Calculated properties

formula & case & method & remark & In 1s binding energy shift without final-state effects, relative to the In average in the defect-free film [eV] & initial-state contribution to the In 1s binding energy shift, referenced to the same atom with no defect present [eV] \\
\hline
amorphous InGaZnO$_{4}$ generated with a cooling rate of 3 K/ps & In atom (bonded to 6 O; 3.91 Å from the defect) at an O vacancy (charge +2; the missing O was bonded to 1 In, 1 Ga and 1 Zn; nearest metals Zn at 2.3 Å, Zn at 2.8 Å, Ga at 3.0 Å, Ga at 3.0 Å and In at 3.2 Å) & r²SCAN & not checked against measurements; a learned potential made the glass; without the cell's charged background, about 0.2 eV higher per unit of positive charge; with the core hole its sign may differ & 0.36 & 0.28 \\